Simulation summary

amorphous In-Ga-Zn oxide (In:Ga:Zn = 4:2:3), O atom (bonded to 1 Ga and 3 Zn; 3.73 Å from the defect) at an O vacancy (charge +2; the missing O was bonded to 2 In, 1 Ga and 1 Zn; nearest metals Ga at 2.0 Å, In at 2.1 Å, In at 2.5 Å, Zn at 2.6 Å and Zn at 3.2 Å)
functional: HSE06 on r2SCAN geometries
remark: such values missed their lab check; a learned potential made the glass
NQCC C_Q for ¹⁷O: 3.55 MHz

low-density amorphous InGaZnO$_{4}$ (5.24 g/cm³), O atom (bonded to 2 In, 1 Ga and 1 Zn; 2.74 Å from the defect) at an O vacancy (charge +2; the missing O was bonded to 1 In, 1 Ga and 1 Zn; nearest metals In at 2.2 Å, Zn at 2.7 Å, Ga at 2.8 Å, Zn at 3.0 Å and Zn at 3.2 Å)
functional: HSE06 on r2SCAN geometries
remark: such values missed their lab check; a learned potential made the glass
NQCC C_Q for ¹⁷O: 3.54 MHz